Calculated properties

O-site N dopant in low-density a-InGaZnO₄ (5.24 g/cc), parent site O, CN = 3: Ga (1.91 Å), Zn (1.95 Å), In (2.17 Å) / HSE06 hybrid DFT (remark: a learned potential made the glass; not checked against measurements, and a related check on crystals missed; one site in one model) / reaction energy of filling the O vacancy (negative if favourable) (from ½N2, charge 0 when empty and -1 when filled, Fermi level at the conduction band minimum) -0.39 eV / reaction energy of filling the O vacancy (negative if favourable) (from ½N2, charge +2 when empty and -1 when filled, Fermi level at the conduction band minimum) -1.39 eV